DFT results

crystal	symmetry	theory	average distance from Ca to its 12 nearest neighbors [Å]
Ca2ZrPbO6	C2/m	hybrid DFT (HSE06)	2.906